* AlTi4O2S (No. 187): r2SCAN-L density of states within about 0.2 eV of the Fermi level 0.627 states/eV per atom
* palladium antimonide (PdSb2) (No. 58), uniaxial [010] strain of -2.4%: SCAN density of states within about 0.2 eV of the Fermi level 0.338 states/eV per atom, energy relative to the unstrained cell 6.392 meV/atom, uniaxial stress, positive in tension -3.749 GPa
* SrAu2Al3 (P6/mmm): r²SCAN density of states within about 0.2 eV of the Fermi level 0.314 states/eV per atom, Drude plasma energy (mean over directions) 6.115 eV, Drude plasma energy (in the basal plane) 5.923 eV, Drude plasma energy (along c) 6.484 eV, resistivity times mean free path, ρλ (mean over directions) 13.42 10⁻¹⁶ Ω m², resistivity times mean free path, ρλ (in the basal plane) 13.34 10⁻¹⁶ Ω m²
* Zr-In-Zn compound Zr2InZn (No. 123): HSE06 density of states within about 0.2 eV of the Fermi level 0.674 states/eV per atom, mean Fermi velocity 3.216 10⁵ m/s, shear modulus (Hill average) 37.96 GPa, Young's modulus (Hill average) 101.3 GPa, elastic constant C11 123.6 GPa, elastic constant C12 96.58 GPa
* VGeAs (No. 107): r²SCAN density of states within about 0.2 eV of the Fermi level 0.510 states/eV per atom, mean Fermi velocity 3.314 10⁵ m/s
* CuAl5 (Pmmm): PBEsol density of states within about 0.2 eV of the Fermi level 0.348 states/eV per atom, Drude plasma energy (mean over directions) 9.835 eV, resistivity times mean free path, ρλ (mean over directions) 6.440 10⁻¹⁶ Ω m²
* Rh-Ni compound RhNi (No. 123): HSE06 density of states within about 0.2 eV of the Fermi level 0.861 states/eV per atom, mean Fermi velocity 5.036 10⁵ m/s
* niobium nickel silicide (NbNi2Si2) (No. 139): HSE06 density of states within about 0.2 eV of the Fermi level 0.289 states/eV per atom, shear modulus (Hill average) 95.75 GPa, Young's modulus (Hill average) 249.7 GPa, elastic constant C11 299.7 GPa, elastic constant C12 159.8 GPa, elastic constant C13 163.6 GPa
* MgHfIrZn (F-43m), on the lattice of MgTiIrZn: r2SCAN+rVV10 density of states within about 0.2 eV of the Fermi level 0.487 states/eV per atom, mean Fermi velocity 5.257 10⁵ m/s
* Ti-Ag-Al compound TiAgAl5 (No. 123): PBEsol density of states within about 0.2 eV of the Fermi level 0.384 states/eV per atom, shear modulus (Hill average) 49.88 GPa, Young's modulus (Hill average) 128.0 GPa, elastic constant C11 167.3 GPa, elastic constant C12 52.00 GPa, elastic constant C13 82.71 GPa
* titanium molybdenum carbide (Ti2Mo2C3) (No. 12), (001)-plane biaxial strain: +1.5%: r²SCAN density of states within about 0.2 eV of the Fermi level 0.384 states/eV per atom, energy relative to the unstrained cell 7.630 meV/atom, mean in-plane stress, positive in tension 6.865 GPa
* Mo (No. 229), uniaxial [001] strain of -3%: HSE06 density of states within about 0.2 eV of the Fermi level 0.450 states/eV per atom, mean Fermi velocity 9.770 10⁵ m/s
* Ti3SSe5 (P3m1), at 2 GPa: LDA density of states within about 0.2 eV of the Fermi level 0.332 states/eV per atom
* trigonal BaSi2 (No. 164), uniaxial [0001] strain of +2.4%, laterally clamped: PBEsol density of states within about 0.2 eV of the Fermi level 0.357 states/eV per atom, mean Fermi velocity 5.954 10⁵ m/s, uniaxial stress, positive in tension 1.620 GPa
* Heusler InPd2Mg: PBEsol density of states within about 0.2 eV of the Fermi level 0.379 states/eV per atom, mean Fermi velocity 9.523 10⁵ m/s
* Ag-Ti compound AgTi4 (No. 139): PBEsol density of states within about 0.2 eV of the Fermi level 1.265 states/eV per atom, shear modulus (Hill average) 45.35 GPa, Young's modulus (Hill average) 120.7 GPa, elastic constant C11 190.1 GPa, elastic constant C12 55.63 GPa, elastic constant C13 104.6 GPa
* calcium cobalt tin germanide (CaCo3SnGe) (No. 187): LDA density of states within about 0.2 eV of the Fermi level 0.979 states/eV per atom
* In5N4P (No. 160), external pressure of 20 GPa: WC density of states within about 0.2 eV of the Fermi level 0.059 states/eV per atom
* full-Heusler AlCo2Mn, (001)-plane biaxial strain: -0.8%: r2SCAN-L density of states within about 0.2 eV of the Fermi level 0.519 states/eV per atom, mean Fermi velocity 1.746 10⁵ m/s, spin polarisation near the Fermi level 71.91 %, largest spin moment on one atom 2.727 μB, energy relative to the unstrained cell 2.289 meV/atom, mean in-plane stress, positive in tension -2.005 GPa
* V-Cu compound VCu3 (No. 221), lattice parameters set to VIr3 values: WC density of states within about 0.2 eV of the Fermi level 0.657 states/eV per atom, mean Fermi velocity 3.673 10⁵ m/s, spin polarisation near the Fermi level -3.46 %, largest spin moment on one atom 2.152 μB
* L12 Ni3Pt, (110)-plane biaxial strain: +1%: PBEsol density of states within about 0.2 eV of the Fermi level 1.619 states/eV per atom, mean Fermi velocity 2.548 10⁵ m/s, spin polarisation near the Fermi level -63.83 %, largest spin moment on one atom 0.722 μB, energy relative to the unstrained cell 3.175 meV/atom, mean in-plane stress, positive in tension 4.324 GPa
* Y-La-Ni-Ga compound YLaNi4Ga2 (No. 187): SOGGA density of states within about 0.2 eV of the Fermi level 0.606 states/eV per atom
* V-Mo compound V3Mo2 (No. 139): r2SCAN+D3(BJ) density of states within about 0.2 eV of the Fermi level 0.957 states/eV per atom
* CuSiAsTe (No. 160): r2SCAN+SOC density of states within about 0.2 eV of the Fermi level 0.246 states/eV per atom, mean Fermi velocity 3.787 10⁵ m/s
* Ti-Ag compound Ti2Ag3 (No. 12): AM05 density of states within about 0.2 eV of the Fermi level 1.111 states/eV per atom, spin polarisation near the Fermi level 19.55 %, largest spin moment on one atom 0.880 μB
* cobalt silver telluride (CoAgTe4) (No. 10), external pressure of 0.5 GPa: PBEsol density of states within about 0.2 eV of the Fermi level 0.546 states/eV per atom
* In4NAs2Bi (No. 156): BEEF-vdW density of states within about 0.2 eV of the Fermi level 0.224 states/eV per atom
* Au-Cu-Al compound Au2CuAl (No. 123): LAK density of states within about 0.2 eV of the Fermi level 0.258 states/eV per atom, mean Fermi velocity 11.54 10⁵ m/s
* Ga4PN2Sb (No. 6): r²SCAN density of states within about 0.2 eV of the Fermi level 0.121 states/eV per atom
* Sr-Zn-Tl compound Sr4ZnTl (No. 123): PBEsol density of states within about 0.2 eV of the Fermi level 0.760 states/eV per atom
* La-Ti-Ir-Ga compound LaTiIr2Ga (No. 119): r²SCAN density of states within about 0.2 eV of the Fermi level 0.763 states/eV per atom, Drude plasma energy (mean over directions) 3.629 eV, Drude plasma energy (in the basal plane) 4.045 eV, Drude plasma energy (along c) 2.604 eV, resistivity times mean free path, ρλ (mean over directions) 14.68 10⁻¹⁶ Ω m², resistivity times mean free path, ρλ (in the basal plane) 11.90 10⁻¹⁶ Ω m²
* SnCGeSi5 (No. 25): PBEsol density of states within about 0.2 eV of the Fermi level 0.087 states/eV per atom